Q: What does r2SCAN give for an O atom (bonded to 1 In and 3 Zn; 3.78 Å from the defect) at an O vacancy (charge +2; the missing O was bonded to 4 Zn; nearest metals Zn at 2.0 Å, Zn at 2.1 Å, Zn at 2.3 Å, Zn at 2.5 Å and Zn at 3.5 Å) in amorphous In-Zn mixed oxide with a molar In-to-Zn ratio of 1:2 (remark: not checked against measurements; a learned potential made the glass; includes a lasting rearrangement of the glass; without the cell's charged background, about 0.2 eV higher per unit of positive charge; with the core hole its sign may differ)?
A: The initial-state O 1s core-level shift (CLS) from the mean O binding energy in the defect-free film is -0.23 eV and the initial-state chemical shift of the O 1s XPS binding energy from the same atom's defect-free value is -0.11 eV.

Task: estimate the r2SCAN result for Zr (space group P6_3/mmc, hexagonal) (in shear on (10-10) along [-12-10], other stresses relaxed).
Answer: length of the most stretched Zr–Zr bond at 0% shear strain 3.246 angstrom, length of the most stretched Zr–Zr bond at 1.4% shear strain 3.267 angstrom, length of the most stretched Zr–Zr bond at 3.5% shear strain 3.299 angstrom, length of the most stretched Zr–Zr bond at 5.2% shear strain 3.330 angstrom, length of the most stretched Zr–Zr bond at 6.1% shear strain 3.346 angstrom and length of the most stretched Zr–Zr bond at 7% shear strain 3.363 angstrom

Task: estimate the optB88-vdW//rev-vdW-DF2 result for the reaction Al(C2H5)(Cp)* → Al(Cp)* + C2H5* on Al/Cu-terminated η2-CuAl(001) (axes b < c < a) (remark: the same calculation in rev-vdW-DF2 missed its lab check).
Answer: activation barrier relative to the adsorbed reactant 0.37 eV

Q: What does HSE06 give for the point defect N_O in HfSiO4 (space group I4_1/amd, tetragonal) (net spin 1 μB at charge +2 and 0 μB at charge +1, in a metastable form at charge +2) (remark: one charge is never the lowest (negative U); the same atoms are lower as another defect; the spin is unsure; such barriers missed their lab check, and real ones can be far lower)?
A: The classical h⁺ capture barrier (CCD curve crossing, q_initial = +1) is 0.03 eV and the Marcus hole-capture barrier, q = +1 is 0.03 eV.

Task: estimate the PBEsol on r²SCAN geometries result for an extra Rh atom in amorphous SiO2 with one OH group to six Si (mean over cells' lowest sites) (remark: not checked against measurements; the glass is a bond-switching model; inside a band).
Answer: triple donor level (3+/2+) above E_v -0.76 eV

Task: estimate the r²SCAN+rVV10 on rev-vdW-DF2 geometries result for an ordered monolayer of the carboxylic acid C9H18O2 (R-COOH → RCOO* + ½ H2, R = octyl) on bare (110)-oriented copper surface (4.46 molecules per nm², 2 per cell) (remark: this kind of calculation missed its lab check; such changes were mostly too negative; a thicker slab binds a little more weakly).
Answer: work function difference (coated minus uncoated) -0.30 eV

Q: What does a mean-field microkinetic model on rev-vdW-DF2 (worse than guessing on published processes) give for Al-terminated Ni2Al3(10-11) under thermal ALD of Ni2Al3 with Ni(EtCp)2 and AlH(CH3)2 pulses in that sequence (doses: 10 Pa for 2 s then 100 Pa for 10 s, with 5 s purges) (remark: this model missed its lab check; the model has no sink for the precursor's carbon, so any that stays limits growth; the cycles deposit an excess of the co-reactant's metal, with solid C favoured; the co-reactant alone keeps depositing its own metal; not yet steady)?
A: The net GPC (Al, 200 °C) is 48000 atoms/nm², the net GPC (Ni, 200 °C) is 0.00 atoms/nm², the net GPC (Al, 400 °C) is 740000 atoms/nm² and the net GPC (Ni, 400 °C) is 0.00 atoms/nm².

Q: What does HSE06 (partly with r²SCAN force constants) + T-matrix and Boltzmann transport give for Sr on In's site in ZnInGaO4 (space group R3m) (ordered model, charge -1, no free-carrier scattering, 1e20 defects/cm³) (remark: the same calculation in r2SCAN missed its lab check on dopants that give free carriers; the defect's scattering is probably a little low; the real, disordered material conducts heat much less well)?
A: The average phonon-defect scattering rate at 0.5 THz due to force-constant changes only is 0.0053 ns⁻¹, the average phonon-defect scattering rate at 1 THz due to force-constant changes only is 0.082 ns⁻¹, the average phonon-defect scattering rate at 1.5 THz due to force-constant changes only is 0.68 ns⁻¹, the average phonon-defect scattering rate at 2 THz due to force-constant changes only is 44 ns⁻¹, the average phonon-defect scattering rate at 3 THz due to force-constant changes only is 28 ns⁻¹ and the average phonon-defect scattering rate at 4 THz due to force-constant changes only is 25 ns⁻¹.

Q: What does HISS give for interstitial H in a non-crystalline In-Ga-Zn mixed oxide (In:Ga:Zn = 1:1:4 by moles of metal) (156-atom sample no. 2, Fermi level at the conduction band minimum, against ½H2) (remark: a learned potential made the glass; not checked against measurements)?
A: The energy of formation at the most favourable site (charge -1, only the hydride included at -1) is 0.25 eV.

Q: What does HSE06 give for the point defect Ag_i in B4C (space group Cm, monoclinic)?
A: The distance between Ag and its nearest neighbor B in the +1 charge state is 2.00 angstrom and the distance between Ag and its nearest neighbor B in the -1 charge state is 2.02 angstrom.

Q: What does r²SCAN with semicore states give for a Ga atom (bonded to 4 O at 1.83 to 1.88 Å) (the higher in coupling of 2 such) in amorphous Ga-Zn mixed oxide with a molar Ga-to-Zn ratio of 2:1 (defect-free, quenched sample 8) (remark: such values missed their lab check; a learned potential made the glass)?
A: The gallium-71 quadrupolar coupling C_Q is 16.5 MHz.

Q: What does PBEsol give for the band of the antisymmetric C-H stretch of CH2 bonded to C and N (the lower in wavenumber of 2 such; one mode per cell) at the reacting site before the step O-H* + (O)2Hf(NEtMe)2* → (O)3Hf(NEtMe)* + HNEtMe (earlier: Hf(NEtMe)4 binds at O-H and loses NEtMe as HNEtMe, then the grafted group loses NEtMe as HNEtMe to another O-H) on amorphous SiO2 slab bearing 4.1 OH per square nanometer of surface (1.5 nm² cell) (remark: not checked against measurements; one small patch, and a learned potential made the glass; rough, from few k-points)?
A: The sum of the two in-plane components of the infrared intensity per cell is 50 km/mol.

Task: estimate the DD-PBE0 result for interstitial O in amorphous In-Ga-Zn oxide (In:Ga:Zn = 10:1:1) (at a site where it rests at charge 0 as a peroxide ion, with O bonded to In at 2.17 Å, In at 2.21 Å, and O bonded to In at 2.16 Å, In at 2.24 Å) (remark: a learned potential made the glass; not checked against measurements, and a related check on crystals missed; one site in one model; includes a lasting rearrangement of the glass).
Answer: transition level (0/2-) below E_c 0.54 eV and transition level (0/2-) above E_v 2.18 eV

Q: What does rev-vdW-DF2 give for a layer of atomic F on the Al-terminated RuAl(100) surface (5.6 F atoms/nm²) (remark: this method missed its lab check on pure metals; has an imaginary mode, so a lower structure may lie near)?
A: The ⟨E_ads⟩ per F, reference HF(g) − ½ H2(g), negative if exothermic is -1.90 eV.

Task: estimate the HSE06 on r²SCAN+rVV10 geometries result for a perovskite-type CaTiO3/CaHfO3 superlattice with (111) interfaces (2 and 2 cation planes in turn, stress-free, space group Pc) (remark: not checked against measurements).
Answer: computed bandgap 4.51 eV

Q: What does r2SCAN give for Be diffusion via vacancies in ScAl (space group Pm-3m, cubic) (on Al's site, paired with a vacancy of Al) (remark: not checked against measurements)?
A: The binding energy of the solute–vacancy pair (positive values mean binding) is -0.06 eV.